Relaxed structures from a DFT study of P substituting for Al at the coincidence interface of RuAl(110) with Ta-terminated WC-type TaN(0001)

They can include metastable forms and reference structures, such as a clean host or a free molecule. Learned potentials proposed many of the starting structures, and made any amorphous part.

A periodic cell (Al71N60PRu72Ta80), relaxed in r2SCAN with the first 64 atoms held:
284
Lattice="5.9655 8.4365 0 -11.931 8.4365 0 0.6049 -0.4314 24.0188" pbc="T T T"
Ru -0.198 3.877 0.05
Ru 2.674 3.873 0.046
Ru -9.371 7.977 0.029
Ru 2.785 8.096 0.05
Ru 5.657 8.091 0.046
Ru -6.388 12.195 0.029
Ru -3.021 3.96 0.136
Ru -6.536 7.944 0.085
Ru -0.039 8.178 0.136
Ru -3.553 12.163 0.085
Al -7.869 5.762 0.229
Al -4.887 9.981 0.229
Al 1.196 1.733 0.281
Al -4.742 5.963 0.293
Al 4.179 5.951 0.281
Al -1.648 6.105 0.28
Al -1.759 10.181 0.293
Al 1.334 10.323 0.28
Al -1.744 1.773 0.514
Al 1.239 5.992 0.514
Al -7.832 10.123 0.498
Al -4.849 14.341 0.498
N -7.121 5.087 20.329
N -4.138 9.305 20.329
N 0.288 2.91 20.411
N 2.993 4.179 20.408
N -2.124 4.574 20.388
N 0.577 5.854 20.417
N -4.454 6.329 20.361
N -9.497 6.762 20.38
N 3.271 7.128 20.411
N -1.829 7.568 20.38
N -6.803 8.029 20.374
N 5.976 8.397 20.408
N 0.858 8.792 20.388
N -9.223 9.69 20.395
N 3.56 10.072 20.417
N -1.472 10.547 20.361
N -6.514 10.981 20.38
N 1.154 11.786 20.38
N -3.82 12.247 20.374
N -6.24 13.908 20.395
Ta -5.48 4.962 21.841
Ta -7.744 6.663 21.811
Ta -5.074 7.925 21.828
Ta -2.498 9.18 21.841
Ta -4.761 10.881 21.811
Ta -2.091 12.143 21.828
Ta -0.699 1.495 21.908
Ta 2.005 2.802 21.868
Ta -3.192 3.158 21.86
Ta -0.463 4.375 21.855
Ta 2.284 5.713 21.908
Ta -2.798 6.119 21.855
Ta 4.987 7.02 21.868
Ta -0.21 7.376 21.86
Ta -10.173 8.265 21.854
Ta 2.52 8.593 21.855
Ta -7.499 9.578 21.879
Ta 0.185 10.337 21.855
Ta -7.19 12.484 21.854
Ta -4.517 13.796 21.879
Ru -2.602 7.623 24.012
Ru 0.381 11.841 24.012
Al -4.741 3.883 2.293
Ru -6.282 5.935 2.284
Ru -3.244 5.975 2.322
Al -10.756 8.018 2.337
Al -4.777 8.024 2.275
Al -1.761 8.101 2.295
Ru -6.264 10.118 2.337
Ru -3.301 10.152 2.283
Ru -0.262 10.193 2.321
Al -7.774 12.237 2.336
Al -1.794 12.243 2.273
Ru -3.281 14.336 2.337
Ru -0.245 1.741 2.412
Al -1.722 3.864 2.393
Al 1.209 3.881 2.358
Ru -0.29 5.991 2.387
Ru 2.737 5.96 2.411
Al -7.815 8.031 2.368
Al 1.259 8.083 2.393
Al 4.192 8.099 2.359
Ru -9.309 10.164 2.392
Ru 2.693 10.21 2.386
Al -4.835 12.25 2.365
Ru -6.326 14.383 2.392
Al -7.755 5.935 4.449
Al -4.77 5.947 4.439
Ru -9.262 8.047 4.442
Ru -6.252 8.04 4.424
Ru -3.277 8.057 4.425
Al -1.787 10.165 4.434
Ru -6.282 12.264 4.44
Ru -3.273 12.256 4.415
Ru -0.292 12.276 4.417
Al 1.189 1.742 4.541
Al -1.779 1.75 4.515
Ru 2.689 3.846 4.462
Ru -3.271 3.857 4.458
Ru -0.29 3.863 4.484
Al -1.785 5.967 4.505
Al 1.205 5.968 4.514
Al 4.173 5.96 4.538
Ru -0.291 8.074 4.458
Ru 2.692 8.082 4.484
Ru 5.672 8.065 4.463
Al -7.755 10.151 4.464
Al -4.771 10.152 4.453
Al 1.198 10.186 4.506
Al -4.772 14.369 4.464
Al -7.749 8.048 6.511
Al -4.772 12.261 6.492
Al -1.793 12.261 6.532
Ru -0.303 1.757 6.624
Al -4.771 3.837 6.553
Al -1.793 3.862 6.611
Al 1.196 3.858 6.575
Ru -6.28 5.943 6.56
Ru -3.283 5.956 6.596
Ru -0.289 5.967 6.628
Ru 2.683 5.972 6.621
Al -4.778 8.041 6.566
Al -1.794 8.048 6.57
Al -10.727 8.073 6.557
Al 1.192 8.077 6.608
Al 4.178 8.077 6.572
Ru -6.268 10.142 6.572
Ru -3.286 10.137 6.56
Ru -9.223 10.178 6.586
Ru -0.307 10.16 6.592
Ru 2.692 10.188 6.631
Al -7.743 12.288 6.555
Ru -6.241 14.397 6.584
Ru -3.281 14.374 6.568
Al -4.848 5.885 8.607
Ru -9.185 8.058 8.637
Al -1.865 10.135 8.646
Al -4.786 10.164 8.638
Ru -6.21 12.275 8.634
Ru -3.339 12.265 8.632
Al 1.261 1.758 8.664
Ru -0.273 3.881 8.737
Ru 2.697 3.879 8.672
Al -7.767 5.914 8.676
Al -1.802 5.934 8.748
Al 4.243 5.975 8.665
Ru -0.332 8.059 8.747
Ru 2.713 8.096 8.73
Ru 5.673 8.101 8.67
Al -7.73 10.193 8.688
Ru -0.31 12.225 8.677
Al -4.753 14.421 8.688
Al -1.768 1.784 8.767
Ru -3.308 3.85 8.759
Al 1.219 5.998 8.76
Ru -6.269 8.042 8.771
Ru -3.343 8.005 8.796
Al 1.183 10.146 8.752
P -4.846 8.047 10.528
Al -10.702 8.108 10.531
Al -1.869 12.243 10.518
Al -7.699 12.314 10.532
Al 1.213 8.093 10.749
Al -4.765 12.252 10.749
Al -4.881 3.676 10.789
Al -1.786 3.894 10.756
Al 1.345 3.998 10.769
Al -1.82 7.867 10.815
Al -7.831 8.054 10.779
Al 4.314 8.223 10.77
Ru -0.046 1.87 10.918
Ru -3.618 5.935 10.911
Ru 2.942 6.08 10.916
Ru -0.59 10.083 10.927
Ru -6.403 5.883 11.001
Ru -0.204 5.942 11.04
Ru -3.433 10 10.995
Ru -6.262 10.145 10.981
Ru -9.146 10.214 10.986
Ru 2.75 10.175 11.043
Ru -6.164 14.414 10.991
Ru -3.304 14.403 10.977
Ta -5.067 7.916 13.027
Ta -2.128 12.115 13.145
Ta -0.802 1.466 13.213
Ta 1.919 2.694 13.211
Ta -3.09 3.265 13.212
Ta -0.41 4.421 13.209
Ta -5.354 4.97 13.226
Ta 2.18 5.685 13.211
Ta -2.675 6.209 13.194
Ta -7.789 6.585 13.18
Ta 4.902 6.91 13.208
Ta -0.097 7.479 13.218
Ta -10.249 8.252 13.151
Ta 2.574 8.642 13.208
Ta -2.359 9.185 13.223
Ta -7.543 9.561 13.175
Ta 0.303 10.435 13.204
Ta -4.8 10.817 13.198
Ta -7.265 12.468 13.151
Ta -4.565 13.775 13.174
N -7.106 5.078 14.644
N -4.413 6.349 14.629
N -6.824 8.015 14.608
N -4.125 9.29 14.631
N -9.253 9.666 14.645
N -6.546 10.938 14.636
N -3.851 12.23 14.641
N -6.273 13.885 14.647
N -3.565 15.156 14.635
N 0.261 2.88 14.683
N -4.735 3.389 14.708
N 2.963 4.168 14.653
N -2.067 4.626 14.693
N 0.559 5.867 14.687
N 3.245 7.099 14.682
N -1.75 7.604 14.703
N 5.946 8.386 14.653
N 0.917 8.844 14.695
N 3.54 10.087 14.685
N -1.429 10.558 14.653
Ta -5.142 7.88 16.035
Ta -0.705 1.5 16.1
Ta 1.982 2.773 16.088
Ta -3.071 3.216 16.102
Ta -0.399 4.46 16.102
Ta -5.442 4.927 16.081
Ta 2.278 5.718 16.1
Ta -2.761 6.183 16.085
Ta -7.833 6.608 16.058
Ta 4.964 6.992 16.087
Ta -0.087 7.432 16.103
Ta -10.242 8.264 16.061
Ta 2.585 8.678 16.102
Ta -2.46 9.141 16.082
Ta -7.545 9.543 16.063
Ta 0.222 10.401 16.093
Ta -4.852 10.824 16.063
Ta -2.16 12.098 16.053
Ta -7.259 12.482 16.062
Ta -4.563 13.763 16.069
N 0.295 2.909 17.542
N 2.987 4.184 17.533
N -2.084 4.613 17.536
N -7.14 5.061 17.501
N 0.598 5.866 17.544
N -4.456 6.331 17.507
N -9.533 6.737 17.508
N 3.278 7.127 17.542
N -1.78 7.578 17.529
N -6.835 8.016 17.497
N 5.97 8.402 17.533
N 0.899 8.83 17.538
N -4.158 9.277 17.497
N -9.235 9.675 17.52
N 3.58 10.085 17.544
N -1.474 10.547 17.513
N -6.551 10.954 17.509
N 1.204 11.797 17.53
N -3.854 12.235 17.505
N -6.253 13.893 17.521
Ta -7.83 6.616 18.936
Ta -5.144 7.88 18.936
Ta -4.848 10.833 18.938
Ta -2.161 12.099 18.941
Ta -0.701 1.505 18.996
Ta 1.993 2.781 18.976
Ta -3.088 3.194 18.977
Ta -0.405 4.459 18.983
Ta -5.451 4.919 18.951
Ta 2.282 5.723 18.996
Ta -2.78 6.162 18.963
Ta 4.975 6.999 18.976
Ta -0.106 7.412 18.977
Ta -10.227 8.282 18.963
Ta 2.578 8.677 18.983
Ta -2.469 9.137 18.951
Ta -7.534 9.561 18.965
Ta 0.203 10.38 18.966
Ta -7.245 12.5 18.963
Ta -4.551 13.779 18.967

A periodic cell (Al71N60PRu72Ta80), relaxed in r2SCAN with the first 64 atoms held:
284
Lattice="5.9655 8.4365 0 -11.931 8.4365 0 0.6049 -0.4314 24.0188" pbc="T T T"
Ru -0.198 3.877 0.05
Ru 2.674 3.873 0.046
Ru -9.371 7.977 0.029
Ru 2.785 8.096 0.05
Ru 5.657 8.091 0.046
Ru -6.388 12.195 0.029
Ru -3.021 3.96 0.136
Ru -6.536 7.944 0.085
Ru -0.039 8.178 0.136
Ru -3.553 12.163 0.085
Al -7.869 5.762 0.229
Al -4.887 9.981 0.229
Al 1.196 1.733 0.281
Al -4.742 5.963 0.293
Al 4.179 5.951 0.281
Al -1.648 6.105 0.28
Al -1.759 10.181 0.293
Al 1.334 10.323 0.28
Al -1.744 1.773 0.514
Al 1.239 5.992 0.514
Al -7.832 10.123 0.498
Al -4.849 14.341 0.498
N -7.121 5.087 20.329
N -4.138 9.305 20.329
N 0.288 2.91 20.411
N 2.993 4.179 20.408
N -2.124 4.574 20.388
N 0.577 5.854 20.417
N -4.454 6.329 20.361
N -9.497 6.762 20.38
N 3.271 7.128 20.411
N -1.829 7.568 20.38
N -6.803 8.029 20.374
N 5.976 8.397 20.408
N 0.858 8.792 20.388
N -9.223 9.69 20.395
N 3.56 10.072 20.417
N -1.472 10.547 20.361
N -6.514 10.981 20.38
N 1.154 11.786 20.38
N -3.82 12.247 20.374
N -6.24 13.908 20.395
Ta -5.48 4.962 21.841
Ta -7.744 6.663 21.811
Ta -5.074 7.925 21.828
Ta -2.498 9.18 21.841
Ta -4.761 10.881 21.811
Ta -2.091 12.143 21.828
Ta -0.699 1.495 21.908
Ta 2.005 2.802 21.868
Ta -3.192 3.158 21.86
Ta -0.463 4.375 21.855
Ta 2.284 5.713 21.908
Ta -2.798 6.119 21.855
Ta 4.987 7.02 21.868
Ta -0.21 7.376 21.86
Ta -10.173 8.265 21.854
Ta 2.52 8.593 21.855
Ta -7.499 9.578 21.879
Ta 0.185 10.337 21.855
Ta -7.19 12.484 21.854
Ta -4.517 13.796 21.879
Ru -2.602 7.623 24.012
Ru 0.381 11.841 24.012
Al -4.734 3.882 2.29
Ru -6.278 5.934 2.283
Ru -3.238 5.973 2.32
Al -10.751 8.018 2.338
Al -4.77 8.024 2.27
Al -1.752 8.1 2.29
Ru -6.259 10.118 2.336
Ru -3.294 10.152 2.283
Ru -0.254 10.191 2.321
Al -7.768 12.236 2.337
Al -1.788 12.242 2.271
Ru -3.276 14.337 2.336
Ru -0.24 1.739 2.411
Al -1.714 3.862 2.392
Al 1.215 3.88 2.361
Ru -0.284 5.989 2.388
Ru 2.743 5.957 2.411
Al -7.814 8.032 2.366
Al 1.27 8.08 2.393
Al 4.2 8.098 2.362
Ru -9.305 10.164 2.392
Ru 2.699 10.207 2.387
Al -4.828 12.25 2.365
Ru -6.321 14.383 2.392
Al -7.74 5.934 4.447
Al -4.757 5.944 4.434
Ru -9.256 8.047 4.445
Ru -6.243 8.039 4.413
Ru -3.261 8.054 4.413
Al -4.757 10.153 4.448
Al -1.776 10.163 4.433
Ru -6.27 12.266 4.44
Ru -3.26 12.259 4.415
Ru -0.279 12.272 4.414
Al -1.768 1.744 4.513
Al 1.2 1.739 4.542
Ru 2.701 3.841 4.465
Ru -3.261 3.851 4.455
Ru -0.28 3.858 4.486
Al -1.773 5.961 4.506
Al 1.217 5.962 4.518
Al 4.181 5.958 4.54
Ru -0.277 8.07 4.455
Ru 2.706 8.077 4.489
Ru 5.686 8.06 4.471
Al -7.741 10.15 4.462
Al 1.21 10.179 4.506
Al -4.76 14.37 4.465
Al -7.74 8.048 6.498
Al -4.753 8.042 6.526
Al -4.758 12.272 6.493
Al -1.773 12.264 6.529
Ru -0.29 1.735 6.625
Al -4.754 3.824 6.556
Al -1.776 3.846 6.609
Al 1.214 3.848 6.572
Ru -6.251 5.931 6.552
Ru -3.271 5.934 6.591
Ru -0.275 5.954 6.631
Ru 2.7 5.968 6.629
Al -1.77 8.043 6.552
Al -10.708 8.072 6.587
Al 1.206 8.067 6.609
Al 4.207 8.071 6.592
Ru -9.199 10.167 6.584
Ru -6.243 10.156 6.565
Ru -3.27 10.151 6.554
Ru -0.291 10.156 6.589
Ru 2.709 10.173 6.63
Al -7.725 12.289 6.559
Ru -6.228 14.408 6.588
Ru -3.257 14.386 6.566
Al 1.28 1.792 8.62
Al -4.822 5.915 8.645
Ru -6.303 8.046 8.621
Al -1.842 10.136 8.646
Ru -6.191 12.276 8.642
Ru -3.32 12.267 8.626
Al -4.731 14.381 8.647
Ru -0.251 3.86 8.737
Ru 2.718 3.879 8.678
Al -7.747 5.911 8.667
Al 4.275 5.98 8.671
Ru -3.264 8.003 8.669
Ru -0.304 8.047 8.748
Ru -9.207 8.06 8.742
Ru 2.745 8.083 8.732
Al -4.764 10.126 8.673
Al 1.2 10.132 8.748
Al -7.711 10.197 8.682
Ru -0.287 12.223 8.674
Al -1.74 1.761 8.766
Ru -3.285 3.823 8.753
Al -1.783 5.912 8.753
Al 1.234 5.988 8.769
Ru 5.764 8.096 8.8
Al -4.814 8.012 10.511
P -10.616 8.119 10.519
Al -1.857 12.238 10.515
Al -7.688 12.315 10.538
Al 1.231 8.07 10.747
Al -4.879 3.646 10.788
Al -1.74 3.839 10.752
Al 1.332 3.964 10.765
Al -1.89 7.864 10.788
Al -7.617 8.063 10.764
Al 4.256 8.206 10.8
Al -4.739 12.311 10.752
Ru 0.019 1.755 10.909
Ru -3.545 5.83 10.93
Ru 2.965 6.044 10.919
Ru -0.565 10.057 10.927
Ru -6.375 5.847 10.982
Ru -0.209 5.935 11.048
Ru -9.137 10.144 10.976
Ru -3.389 10.084 10.986
Ru -6.247 10.225 10.98
Ru 2.768 10.169 11.046
Ru -6.113 14.518 11.005
Ru -3.287 14.494 10.977
Ta -10.282 8.234 13.043
Ta -5.122 7.895 13.145
Ta -2.139 12.117 13.148
Ta -0.825 1.474 13.198
Ta 1.927 2.687 13.209
Ta -3.099 3.274 13.212
Ta -0.411 4.425 13.209
Ta -5.363 4.971 13.22
Ta 2.169 5.678 13.21
Ta -2.691 6.229 13.208
Ta -7.797 6.59 13.179
Ta 4.875 6.904 13.22
Ta -0.112 7.486 13.212
Ta 2.557 8.644 13.214
Ta -2.38 9.189 13.219
Ta -7.548 9.561 13.174
Ta 0.291 10.444 13.208
Ta -4.805 10.81 13.178
Ta -7.263 12.474 13.153
Ta -4.558 13.767 13.196
N -7.115 5.08 14.647
N -6.845 8.015 14.632
N 5.935 8.383 14.624
N -4.131 9.298 14.646
N -9.265 9.663 14.631
N -6.554 10.938 14.635
N -3.858 12.232 14.644
N -3.581 15.16 14.621
N 0.257 2.879 14.672
N -4.74 3.391 14.71
N 2.956 4.165 14.65
N -2.073 4.63 14.691
N 0.55 5.868 14.685
N -4.421 6.342 14.654
N 3.233 7.1 14.686
N -1.757 7.609 14.71
N 0.906 8.847 14.697
N 3.531 10.089 14.685
N -1.439 10.559 14.654
N -6.277 13.884 14.651
Ta -10.25 8.265 16.043
Ta -0.711 1.5 16.091
Ta 1.974 2.771 16.082
Ta -3.075 3.216 16.102
Ta -0.404 4.46 16.1
Ta -5.449 4.928 16.085
Ta 2.271 5.718 16.1
Ta -2.766 6.184 16.093
Ta -7.844 6.611 16.06
Ta 4.957 6.993 16.087
Ta -0.093 7.434 16.103
Ta -5.148 7.881 16.053
Ta 2.577 8.68 16.103
Ta -2.466 9.145 16.085
Ta -7.555 9.544 16.064
Ta 0.216 10.402 16.094
Ta -4.859 10.826 16.064
Ta -2.165 12.1 16.055
Ta -7.266 12.482 16.063
Ta -4.571 13.765 16.07
N 0.291 2.908 17.539
N 2.982 4.183 17.532
N -2.087 4.613 17.537
N -7.145 5.062 17.502
N 0.593 5.866 17.543
N -4.461 6.33 17.514
N 3.273 7.128 17.542
N -1.783 7.579 17.531
N -6.843 8.018 17.503
N 5.966 8.403 17.525
N 0.895 8.831 17.539
N -4.162 9.279 17.503
N -9.242 9.674 17.514
N 3.577 10.085 17.542
N -1.478 10.548 17.515
N -6.556 10.955 17.509
N 1.2 11.798 17.531
N -3.859 12.236 17.506
N -6.258 13.895 17.522
N -3.574 15.177 17.504
Ta -7.834 6.617 18.937
Ta -5.147 7.881 18.941
Ta -4.851 10.834 18.939
Ta -2.164 12.1 18.942
Ta -0.702 1.505 18.993
Ta 1.99 2.78 18.974
Ta -3.09 3.194 18.977
Ta -0.407 4.459 18.982
Ta -5.453 4.919 18.953
Ta 2.28 5.723 18.996
Ta -2.781 6.162 18.966
Ta 4.973 7 18.975
Ta -0.108 7.412 18.978
Ta -10.231 8.283 18.958
Ta 2.576 8.678 18.983
Ta -2.47 9.137 18.953
Ta -7.537 9.561 18.965
Ta 0.201 10.381 18.966
Ta -7.248 12.501 18.963
Ta -4.554 13.78 18.967

A periodic cell (Al71N60PRu72Ta80), relaxed in r2SCAN with the first 64 atoms held:
284
Lattice="5.9655 8.4365 0 -11.931 8.4365 0 0.6049 -0.4314 24.0188" pbc="T T T"
Ru -0.198 3.877 0.05
Ru 2.674 3.873 0.046
Ru -9.371 7.977 0.029
Ru 2.785 8.096 0.05
Ru 5.657 8.091 0.046
Ru -6.388 12.195 0.029
Ru -3.021 3.96 0.136
Ru -6.536 7.944 0.085
Ru -0.039 8.178 0.136
Ru -3.553 12.163 0.085
Al -7.869 5.762 0.229
Al -4.887 9.981 0.229
Al 1.196 1.733 0.281
Al -4.742 5.963 0.293
Al 4.179 5.951 0.281
Al -1.648 6.105 0.28
Al -1.759 10.181 0.293
Al 1.334 10.323 0.28
Al -1.744 1.773 0.514
Al 1.239 5.992 0.514
Al -7.832 10.123 0.498
Al -4.849 14.341 0.498
N -7.121 5.087 20.329
N -4.138 9.305 20.329
N 0.288 2.91 20.411
N 2.993 4.179 20.408
N -2.124 4.574 20.388
N 0.577 5.854 20.417
N -4.454 6.329 20.361
N -9.497 6.762 20.38
N 3.271 7.128 20.411
N -1.829 7.568 20.38
N -6.803 8.029 20.374
N 5.976 8.397 20.408
N 0.858 8.792 20.388
N -9.223 9.69 20.395
N 3.56 10.072 20.417
N -1.472 10.547 20.361
N -6.514 10.981 20.38
N 1.154 11.786 20.38
N -3.82 12.247 20.374
N -6.24 13.908 20.395
Ta -5.48 4.962 21.841
Ta -7.744 6.663 21.811
Ta -5.074 7.925 21.828
Ta -2.498 9.18 21.841
Ta -4.761 10.881 21.811
Ta -2.091 12.143 21.828
Ta -0.699 1.495 21.908
Ta 2.005 2.802 21.868
Ta -3.192 3.158 21.86
Ta -0.463 4.375 21.855
Ta 2.284 5.713 21.908
Ta -2.798 6.119 21.855
Ta 4.987 7.02 21.868
Ta -0.21 7.376 21.86
Ta -10.173 8.265 21.854
Ta 2.52 8.593 21.855
Ta -7.499 9.578 21.879
Ta 0.185 10.337 21.855
Ta -7.19 12.484 21.854
Ta -4.517 13.796 21.879
Ru -2.602 7.623 24.012
Ru 0.381 11.841 24.012
Al -4.738 3.884 2.289
Ru -6.281 5.934 2.281
Ru -3.241 5.976 2.317
Al -10.754 8.018 2.336
Al -4.776 8.024 2.27
Al -1.75 8.102 2.287
Ru -6.263 10.117 2.337
Ru -3.298 10.151 2.283
Ru -0.258 10.196 2.319
Al -7.771 12.237 2.335
Al -1.795 12.242 2.266
Ru -3.281 14.335 2.336
Ru -0.242 1.74 2.411
Al -1.712 3.865 2.385
Al 1.212 3.882 2.358
Ru -0.285 5.993 2.383
Ru 2.74 5.961 2.41
Al -7.82 8.031 2.359
Al 1.263 8.085 2.394
Al 4.194 8.1 2.358
Ru -9.308 10.166 2.392
Ru 2.696 10.211 2.386
Al -4.832 12.248 2.366
Ru -6.325 14.382 2.392
Ru -3.256 3.862 4.445
Al -7.751 5.933 4.445
Al -4.767 5.946 4.432
Ru -9.258 8.047 4.44
Ru -6.259 8.034 4.409
Ru -3.262 8.051 4.407
Al -1.78 10.165 4.437
Ru -6.278 12.262 4.44
Ru -3.266 12.254 4.416
Ru -0.294 12.28 4.407
Al 1.194 1.742 4.541
Al -1.772 1.75 4.515
Ru 2.694 3.846 4.461
Ru -0.284 3.862 4.482
Al -1.77 5.969 4.49
Al 1.213 5.972 4.508
Al 4.176 5.961 4.539
Ru -0.284 8.081 4.459
Ru 2.699 8.086 4.484
Ru 5.678 8.064 4.461
Al -7.751 10.151 4.464
Al -4.765 10.151 4.45
Al 1.202 10.187 4.506
Al -4.769 14.368 4.461
Al -4.763 3.788 6.493
Al -7.741 8.04 6.504
Al -4.762 8.087 6.472
Al -4.764 12.262 6.49
Al -1.776 12.269 6.539
Ru -0.298 1.758 6.625
Al -1.788 3.864 6.612
Al 1.202 3.859 6.571
Ru -6.226 5.926 6.597
Ru -3.307 5.936 6.611
Ru -0.284 5.969 6.61
Ru 2.687 5.976 6.622
Al -1.788 8.046 6.561
Al -10.719 8.073 6.556
Al 1.195 8.084 6.606
Al 4.187 8.075 6.57
Ru -6.263 10.148 6.573
Ru -3.273 10.147 6.563
Ru -9.215 10.178 6.585
Ru -0.304 10.173 6.608
Ru 2.705 10.192 6.637
Al -7.74 12.292 6.556
Ru -6.233 14.397 6.583
Ru -3.27 14.373 6.555
P -4.786 5.95 8.453
Ru -6.256 7.926 8.633
Ru -9.179 8.066 8.636
Ru -6.197 12.266 8.63
Ru -3.328 12.254 8.627
Al 1.269 1.756 8.665
Ru -0.269 3.869 8.732
Ru 2.697 3.878 8.668
Al -7.84 5.912 8.686
Al -1.701 5.938 8.744
Al 4.25 5.974 8.663
Ru -3.329 7.912 8.682
Ru -0.321 8.078 8.747
Ru 2.716 8.105 8.726
Ru 5.679 8.106 8.669
Al -4.779 10.099 8.667
Al -1.855 10.141 8.65
Al -7.714 10.182 8.689
Al 1.193 10.184 8.747
Ru -0.234 12.365 8.69
Al -4.75 14.423 8.683
Al -1.78 1.801 8.765
Ru -3.351 3.965 8.757
Al 1.223 6 8.755
Al -10.692 8.106 10.532
Al -1.853 12.233 10.508
Al -7.703 12.32 10.525
Al -4.846 8.057 10.557
Al -1.781 3.887 10.747
Al -7.739 8.058 10.735
Al 1.222 8.086 10.742
Al -4.757 12.275 10.742
Al 1.342 3.998 10.769
Al -1.909 7.866 10.782
Al 4.319 8.219 10.764
Ru -0.046 1.867 10.913
Al -4.898 3.615 10.853
Ru -3.629 5.853 10.896
Ru 2.941 6.079 10.912
Ru -0.566 10.065 10.918
Ru -6.405 5.858 11.03
Ru -0.21 5.951 11.041
Ru -3.39 10.086 10.969
Ru -9.138 10.2 10.988
Ru -6.265 10.192 10.972
Ru 2.76 10.172 11.031
Ru -6.164 14.418 10.989
Ru -3.296 14.418 10.983
Ta -2.128 12.11 13.146
Ta -7.266 12.47 13.15
Ta -0.803 1.469 13.21
Ta 1.92 2.692 13.209
Ta -3.092 3.262 13.213
Ta -0.413 4.422 13.206
Ta -5.363 4.969 13.234
Ta 2.176 5.688 13.209
Ta -2.697 6.211 13.179
Ta -7.79 6.586 13.18
Ta 4.901 6.911 13.207
Ta -0.113 7.481 13.208
Ta -5.114 7.897 13.161
Ta -10.249 8.252 13.153
Ta 2.569 8.645 13.203
Ta -2.376 9.186 13.218
Ta -7.544 9.56 13.176
Ta 0.294 10.436 13.213
Ta -4.803 10.804 13.179
Ta -4.564 13.778 13.178
N -7.112 5.078 14.649
N -6.837 8.013 14.641
N -4.127 9.297 14.646
N -9.257 9.667 14.647
N -6.551 10.938 14.636
N -3.853 12.23 14.636
N -6.276 13.885 14.646
N -3.571 15.156 14.64
N 0.259 2.881 14.68
N -4.738 3.386 14.712
N 2.961 4.169 14.65
N -2.07 4.628 14.688
N 0.554 5.869 14.681
N -4.417 6.338 14.656
N 3.241 7.1 14.678
N -1.756 7.604 14.7
N 5.944 8.387 14.652
N 0.912 8.844 14.692
N 3.537 10.088 14.683
N -1.435 10.556 14.655
Ta -0.708 1.501 16.098
Ta 1.979 2.775 16.087
Ta -3.072 3.215 16.102
Ta -0.401 4.461 16.099
Ta -5.445 4.924 16.089
Ta 2.275 5.719 16.097
Ta -2.762 6.181 16.088
Ta -7.839 6.608 16.065
Ta 4.961 6.993 16.086
Ta -0.091 7.432 16.099
Ta -5.145 7.88 16.057
Ta -10.245 8.264 16.063
Ta 2.582 8.678 16.1
Ta -2.462 9.142 16.084
Ta -7.549 9.545 16.069
Ta 0.219 10.399 16.095
Ta -4.855 10.826 16.063
Ta -2.163 12.098 16.055
Ta -7.262 12.483 16.062
Ta -4.567 13.763 16.069
N 0.293 2.91 17.541
N 2.984 4.185 17.532
N -2.085 4.613 17.536
N -7.143 5.06 17.505
N 0.596 5.867 17.542
N -4.457 6.328 17.514
N 3.276 7.128 17.541
N -1.781 7.577 17.529
N -6.84 8.017 17.506
N 5.967 8.403 17.533
N 0.898 8.83 17.537
N -4.16 9.279 17.503
N -9.238 9.676 17.521
N 3.579 10.085 17.543
N -1.476 10.546 17.515
N -6.553 10.956 17.51
N 1.202 11.796 17.532
N -3.857 12.235 17.505
N -6.256 13.894 17.521
N -3.571 15.174 17.511
Ta -7.832 6.616 18.94
Ta -5.145 7.881 18.942
Ta -4.849 10.834 18.939
Ta -2.163 12.099 18.942
Ta -0.702 1.505 18.996
Ta 1.991 2.781 18.976
Ta -3.089 3.194 18.977
Ta -0.406 4.459 18.982
Ta -5.452 4.919 18.954
Ta 2.281 5.723 18.995
Ta -2.78 6.162 18.965
Ta 4.974 6.999 18.975
Ta -0.106 7.412 18.976
Ta -10.229 8.283 18.964
Ta 2.577 8.677 18.982
Ta -2.469 9.136 18.953
Ta -7.535 9.562 18.968
Ta 0.202 10.38 18.966
Ta -7.247 12.501 18.963
Ta -4.553 13.78 18.968
